Calculated properties

NiWO4 (P2/c) / r2SCAN meta-GGA / total magnetic moment per atom: 0.33 μB per atom
alpha′-FeCo / MS2 / total magnetic moment per atom: 2.32 μB per atom; vs experiment: saturation moment per atom 2.42 μB (ordered alloy)